DFT results

rev-vdW-DF2 predicts that the band of the bend of NH bonded to two Si (mixed with the antisymmetric Si-N stretch of NH bonded to two Si; the 2nd highest in wavenumber of 3 such; one mode per cell) at the reacting site after the step Mo(CO)6 → Mo(CO)5* + CO on β-Si$_{3}$N$_{4}$(0001) functionalized with NH$_{2}$ at 6.0/nm² and NH at 6.0/nm² (1.5 nm² per periodic cell) (remark: not checked against measurements; the product may have lower forms) has an out-of-plane IR intensity per cell of 8.7 km/mol. rev-vdW-DF2 predicts that the band of the umbrella of SiH3 bonded to Si (mixed with the umbrella of SiH3 bonded to Ge; one mode per cell) at the reacting site after the step Si2H6(g) → SiH3* + SiH3* (at the two atoms of one dimer (bare Si and bare Ge)) on otherwise H-passivated Si(001)-(2×1) surface (2.4 nm² per periodic cell) (remark: not checked against measurements; the product may have lower forms) has an out-of-plane IR intensity per cell of 170 km/mol. r²SCAN+rVV10 gives the band of the antisymmetric Hf-Cl stretch of Cl bonded to Hf (2 modes per cell) at the reacting site after the step O-H* + HfCl4 → O-HfCl3* + HCl on dried non-crystalline SiO$_{2}$ with strained, surface-exposed Si and an areal density of 1.4 free OH per nm² (1.5 nm² per periodic cell) (remark: not checked against measurements; one small patch, and a learned potential made the glass; the product may have lower forms) an out-of-plane IR intensity per cell of 57 km/mol. rev-vdW-DF2 predicts that the band of the in-plane vibration of H bonded to three Ru (the higher in wavenumber of 2 such; one mode per cell) at the reacting site after the step NH3 → NH2* + H* (NH3 dissociates at a bond to H) on clean Ru(0001) (1.0 nm² per periodic cell) (remark: not checked against measurements; the product may have lower forms) has an out-of-plane IR intensity per cell of 0.3 km/mol. r²SCAN+rVV10 gives the band of the Hf-N stretch of N bonded to two C and Hf (mixed with the skeletal bend at CH2 bonded to C and N; the 3rd highest in wavenumber of 3 such; one mode per cell) at the reacting site after the step O-H* + Hf(NEtMe)4 → O-Hf(NEtMe)3* + HNEtMe on Ge(100)-(2×1) surface made up of H–Ge–Ge–OH dimers with all OH groups on one side of the row (1.3 nm² per periodic cell) (remark: not checked against measurements; this method's intensities are noisy on Si and Ge, and weak ones by twofold or more; the product may have lower forms) an out-of-plane IR intensity per cell of 0.1 km/mol. DFT (PBEsol) predicts that the band of the O-H stretch of hydrogen-bonded OH2 bonded to Hf (3 modes per cell) on hydroxylated monoclinic HfO2(-111), with 2.3 terminal OH, 2.3 bridging OH and 2.3 H2O per nm² (1.3 nm² cell) (remark: not checked against measurements; rough, from few k-points) has an in-plane infrared intensity I$_{x}$ + I$_{y}$ per cell of 7200 km/mol. DFT (PBEsol) predicts that the band of the bend of OH bonded to two Al (the highest in wavenumber of 4 such; one mode per cell) at the reacting site after the step O-H* + O-MoF5* → (O)2MoF4* + HF (earlier: MoF6 binds at O-H and loses F as HF) on hydroxylated alpha-Al$_{2}$O$_{3}$ (0001) carrying 15.3 × 10¹⁴ bridging OH/cm² (1.4 nm² per periodic cell) (remark: not checked against measurements; the product may have lower forms) has an out-of-plane IR intensity per cell of 0.2 km/mol. DFT (PBEsol) predicts that the band of the rock of GeH3 bonded to Si (mixed with the motion of the slab's own bonds; 2 modes per cell) at the reacting site after the step GeH4(g) → GeH3* + H* (at the two atoms of one dimer (bare Si and bare Si)) on clean Si0.75Ge0.25(001)-2×1 (2.4 nm² per periodic cell) (remark: not checked against measurements; the product may have lower forms; rough, from few k-points) has an in-plane infrared intensity I$_{x}$ + I$_{y}$ per cell of 41 km/mol. DFT (PBEsol) gives the band of the bend of SiH bonded to two Ge and Si (2 modes per cell) at the reacting site before the step Si-H* + MoO2Cl2 → Si-MoO2Cl* + HCl on hydrogen-terminated Si$_{0.5}$Ge$_{0.5}$(100) (2×1 reconstruction, one hydrogen atom at each end of every dimer) (1.2 nm² per periodic cell) (remark: not checked against measurements; one random arrangement of the alloy; rough, from few k-points) an in-plane infrared intensity I$_{x}$ + I$_{y}$ per cell of 670 km/mol. r²SCAN+rVV10 predicts that the band of the C-C stretch of CH3 bonded to C (mixed with the rock of CH3 bonded to C; skeletal bend at S bonded to C and three Mo; one mode per cell) at the reacting site after the step EtSH → SEt* + H* (EtSH dissociates at a bond to H) on clean Mo(110) (1.1 nm² per periodic cell) (remark: not checked against measurements; the product may have lower forms) has an out-of-plane IR intensity per cell of 0.8 km/mol. DFT (PBEsol) gives the band of the O-H stretch of weakly hydrogen-bonded OH bonded to three In (the higher in wavenumber of 2 such; one mode per cell) at the reacting site after the step O-H* + HfCl4 → O-HfCl3* + HCl on bixbyite In$_{2}$O$_{3}$(111) hydroxylated to 3.4 bridging OH groups per nm² (1.8 nm² per periodic cell) (remark: not checked against measurements; the product may have lower forms) an out-of-plane IR intensity per cell of 140 km/mol. r²SCAN+rVV10 predicts that the band of the bend of OH bonded to two Ga (the 6th highest in wavenumber of 6 such; 2 modes per cell) on hydroxyl-terminated beta-Ga$_{2}$O$_{3}$(010) with 5.8 terminal and 5.8 bridged OH per nm² (1.4 nm² per periodic cell) (remark: not checked against measurements; noisy force constants) has an out-of-plane IR intensity per cell of 0.1 km/mol.